Computed values

We ran r²SCAN on the (11-20) facet of Ti₃Co₃GaGe₂ (space group No. 189) and found that its γ_surf is 2.36 J/m2. When the (110) facet of Cs₂LaF₅ (space group No. 63) is calculated with r²SCAN, the γ_surf is 0.23 J/m2. When the (131) surface of KTiTe2 (space group Cm) is calculated with r2SCAN+rVV10, the γ_surf is 0.37 J/m2. When the (111) facet of MnTc₃O₈ (space group No. 3) is calculated with r²SCAN, the γ_surf is 1.31 J/m2.